We ran HSE06 on r2SCAN geometries on an O atom (bonded to 3 In and 1 Zn; 3.71 Å from the defect) at an O vacancy (charge +2; the missing O was bonded to 1 In and 2 Zn; nearest metals Zn at 2.0 Å, Zn at 2.1 Å, In at 2.3 Å, Zn at 3.2 Å and In at 3.6 Å) in amorphous In-Zn oxide (In:Zn = 5:1) (remark: such values missed their lab check; a learned potential made the glass) and found that its electric quadrupole coupling constant C_Q of the O-17 nucleus is -2.39 MHz.
When an O atom (bonded to 2 Ga and 2 Zn; 3.94 Å from the defect) at interstitial H (charge -1; as H on metal; nearest metals Ga at 1.6 Å, Zn at 2.1 Å, In at 2.8 Å, Zn at 3.0 Å and Zn at 3.2 Å) in amorphous In-Ga-Zn oxide (In:Ga:Zn = 1:2:1) is calculated with DFT (r2SCAN) (remark: such values missed their lab check; a learned potential made the glass; usually not the lowest form at this charge), the electric quadrupole coupling constant C_Q of the O-17 nucleus is 1.60 MHz and the asymmetry parameter of the nuclear quadrupole interaction is 0.81.
When an O atom (bonded to 1 In and 2 Ga; 2.32 Å from the defect) at interstitial H (charge -1; as H on metal; nearest metals Ga at 1.6 Å, Ga at 1.8 Å, Ga at 2.9 Å, Ga at 3.1 Å and In at 3.2 Å) in amorphous oxide of In and Ga in the atomic ratio 1:2 is calculated with HSE06 on r2SCAN geometries (remark: such values missed their lab check; a learned potential made the glass; usually not the lowest form at this charge; includes a lasting rearrangement of the glass), the electric quadrupole coupling constant C_Q of the O-17 nucleus is 6.06 MHz.
We ran r2SCAN with semicore states on an O atom (bonded to 2 Ga at 1.78 to 1.83 Å) in Ga₂O₃ in the amorphous state (pristine, quenched model 7) (remark: such values missed their lab check; a learned potential made the glass) and found that its electric quadrupole coupling constant C_Q of the O-17 nucleus is 5.00 MHz.